Simulation summary

Calculations on Ca<sub>6</sub>HfS<sub>3</sub>Se<sub>5</sub> in Fmm2, #42 with r2SCAN yield a mean distance from Se to its 5 nearest neighbours of 2.894 Å.